How well do first-principles methods describe CeSi2 (I41/amd)?

Band gap
- measured: 0 eV (ThSi2 type, a metal, no gap)
- calculated, HSE06: 0.00 eV
- calculated, PBEsol+U: 0.00 eV
- calculated, BEEF-vdW: 0.00 eV
- calculated, r2SCAN: 0.00 eV
- calculated, v2-sregTM: 0.00 eV
- calculated, PBEsol: 0.00 eV
- calculated, PBE: 0.00 eV
- calculated, optB86b-vdW: 0.00 eV
- calculated, HISS: 0.00 eV
- calculated, r2SCAN+SOC: 0.00 eV
- calculated, LDA: 0.00 eV
- calculated, PBEsol+SOC: 0.00 eV
- calculated, optB88-vdW+SOC: 0.00 eV
- calculated, MS-B86bl: 0.00 eV

Density
- measured: 5.31 g/cm³ (body-centred tetragonal)
- measured: 5.45 g/cm³
- measured: 5.41 g/cm³
- measured: 5.4 g/cm³ (X-ray)
- calculated, PBEsol: 5.661 g/cm³
- calculated, PBE: 5.47 g/cm³
- calculated, r2SCAN: 5.34 g/cm³
- calculated, BEEF-vdW: 5.44 g/cm³